Calculated properties

* Co₂NiSi₆ (Immm, No. 71): BLYP density of states within about 0.2 eV of the Fermi level 0.225 states/eV per atom
* Al2PAs (R3m), neutral Al vacancy (next to 3 As and 1 P), 28-atom cell: GGA-PBEsol mean outward shift of the defect site's first shell of neighbours -0.238 Å, largest shift of a host atom 0.318 Å
* GeSi₂C₂Sn (I4̄m2, No. 119), (1 0 0) surface, film thickness 6.9 Å: WC (remark: doubtful: it includes the strain energy of another functional's geometry) surface energy 1.34 J/m2
* WGeSi (P4/mmm), (110) surface, 6.9 Å film: GGA-PBEsol work function 4.42 eV
* SnCdSSe (R3m, No. 160), two-dimensional crystal, 2-layer stack: rev-vdW-DF2 theoretical band gap 0.76 eV
* CuPt-type InAlP₂, (112̄0) surface, film thickness 6.0 Å: GGA-PBEsol electron affinity 4.92 eV
* Pt, (001) film, about 10 Å thick: GGA-PBE density of states within about 0.2 eV of the Fermi level 1.875 states/eV per atom
* TlGaGe₂Te₂ (R3m, No. 160), neutral Ge antisite on the Tl site, 24-atom supercell, referenced to the pure elements: PET-OMat-S+D3(BJ) (machine-learned potential) formation energy -0.13 eV
* In₃Ga₃AsPSb₄ (Cm, No. 8): MACE-MPA-0+D3(BJ) (machine-learned potential) volume 28.9 Å³/atom
* TaWSi4 (Cmmm), neutral Ta vacancy, 36-atom cell, from the pure elements: GGA-PBEsol formation energy 3.91 eV
* SnPbGe2Se4 (Pm): LDA highest zone-centre vibration of the computed cell 203.1 cm⁻¹
* gallium(III) phosphide (GaP), neutral Ga antisite on the P site, 32 atoms per supercell: RPBE (remark: doubtful: the moment doesn't fit the electron count, so bands are partly filled on this k-mesh) net spin moment of the cell 0.889 μB, largest spin moment on one atom 0.112 μB